First-principles data

r²SCAN molecular dynamics run on initially bare Al(110), then modified (added Cl: 8.9 per nm²), recoil ejection of AlCl2 from the surface, kick along the outward normal to the group AlCl2 as a whole, which has 2 Al-Cl bonds to the surface and whose Al lies 1.66 Å below the highest atom, 0.90 nm² cell at 0 K (remark: not checked against measurements; may be off, as the trajectory didn't conserve energy well) finished: outward kinetic energy left to the AlCl3 once it has escaped (estimated after a recoil of 3.123 eV) = 0.10 eV